Computed values

When a surface Ti atom (bonded to 5 N, and to F and W of the adsorbate; 0.1 Å above the adsorbate-free surface's top heavy atom; one of 2 alike) beside the adsorbed product of the step WF5* → WF4* + F* (earlier: WF6 dissociates at its bond to F) on bare (100) face of TiN (coverage = 0.86/nm2) is calculated with RPBE ΔSCF on r2SCAN+rVV10 geometries (remark: its lab check passed, but had no case like this; its calibration, in a metal, may not carry over; the product may have lower forms), the Ti 2p3/2 core-level binding energy relative to E$_{F}$ (calibrated against one experimental peak) is 454.75 eV.
We ran HSE06 ΔSCF on r2SCAN+rVV10 geometries on a Ti atom (bonded to 4 Cl, and to O and F of the surface) of intact adsorbed TiCl4 on non-crystalline HfO$_{2}$ carrying 6.7 fluorine atoms per nm² of surface (coverage = 0.84/nm2) (remark: its lab check passed, but had no case like this; one small patch, and a learned potential made the glass; the surface is metastable, as it has a lower form; its calibration, in a metal, may not carry over; a bond of the surface opens; less sure, as electrons probably drifted into a level that the hole pulls down; less sure for a transition metal in a compound) and found that its BE(Ti 2p3/2) relative to E$_{vac}$ of the surface prior to adsorption (single-line experimental calibration) is 463.76 eV.
We ran r2SCAN ΔSCF on r2SCAN+rVV10 geometries on a Ti atom (bonded to 4 Br, and to O of the surface) of intact adsorbed TiBr4 on (101) surface of α-cristobalite SiO$_{2}$ bearing 2.4 trimethylsiloxy and 2.4 OH groups per square nanometer (coverage = 0.61/nm2) (remark: its lab check passed, but had no case like this; one of several forms of this termination; its calibration, in a metal, may not carry over; less sure, as electrons probably drifted into a level that the hole pulls down; less sure for a transition metal in a compound) and found that its BE(Ti 2p3/2) relative to E$_{vac}$ of the surface prior to adsorption (single-line experimental calibration) is 462.65 eV.
When a surface Ti atom (bonded to H and 9 Ti; 0.1 Å below the adsorbate-free surface's top heavy atom) beside reacted iPrOH (split into C3H7O (on Ti) and H (on Ti)) on adsorbate-free Ti (0001) facet (coverage = 0.84/nm2) is calculated with PBEsol ΔSCF on r2SCAN+rVV10 geometries (remark: its lab check passed, but had no case like this; other products may be lower), the Ti 2p3/2 core-level binding energy relative to E$_{F}$ (calibrated against one experimental peak) is 453.62 eV and the ΔBE(Ti 2p3/2) vs. the substrate peak is -0.11 eV.
When a Ti atom (in Cl3Ti; bonded to 3 Cl, and to As of the surface) of the adsorbed product of the step TiCl4 → TiCl3* + Cl* on bare (110) face of InAs (coverage = 0.64/nm2) is calculated with PBEsol ΔSCF on r2SCAN+rVV10 geometries (remark: its lab check passed, but had no case like this; its calibration, in a metal, may not carry over; the product may have lower forms; less sure, as electrons probably drifted into a level that the hole pulls down; less sure for a transition metal in a compound), the BE(Ti 2p3/2) relative to E$_{vac}$ of the surface prior to adsorption (single-line experimental calibration) is 460.75 eV.